Computed values

r2SCAN predicts that a substitutional arsenic impurity at the oxygen site (AsO) in hexagonal lithium peroxide (2.78% As doping) has a net spin magnetization integrated over the cell of 1 μ_B and a largest on-site spin moment of 0.169 μ_B. SCAN gives a substitutional antimony impurity at the selenium site (SbSe) in rhombohedral Pb2SeTe (R3m) (site fraction 1/7) (remark: doubtful) a net spin magnetization integrated over the cell of 0.454 μ_B and a largest on-site spin moment of 0.063 μ_B. vdW-DF-C09 gives a neutral interstitial lithium atom (Li_i) in trigonal HfVBr6 (P-31m) (periodic cell with 24 atoms) a net spin magnetization integrated over the cell of 8 μ_B and a largest on-site spin moment of 2.387 μ_B. MS1 gives a substitutional lead impurity at the gallium site (PbGa) (site 5 of 7) in trigonal Ga7AlTe4Se4 (P3m1) (site fraction 1/21) (remark: doubtful) a net spin magnetization integrated over the cell of 0.250 μ_B and a largest on-site spin moment of 0.033 μ_B. PBEsol gives a substitutional bromine impurity at the oxygen site (BrO) in scheelite hafnium germanate (site fraction 1/16) a net spin magnetization integrated over the cell of 1 μ_B and a largest on-site spin moment of 0.187 μ_B. r2SCAN gives N substituting for O (site 1 of 3) in HfAsO4F (C2/m) (1 in 16) a net spin magnetization integrated over the cell of 1 μ_B and a largest on-site spin moment of 0.642 μ_B. r²SCAN0 predicts that a substitutional germanium impurity at the antimony site (GeSb) in trigonal Al3PAsSb (P3m1) (at a (0001) biaxial strain of +2.4% (ordered structure's axes), site fraction 1/4) (remark: doubtful) has a net spin magnetization integrated over the cell of 0.000 μ_B and a largest on-site spin moment of 0.000 μ_B. PBEsol predicts that Ag substituting for Pd in KNaPdSe2 (Cmc21) (1 in 6) has a net spin magnetization integrated over the cell of 1 μ_B and a largest on-site spin moment of 0.171 μ_B.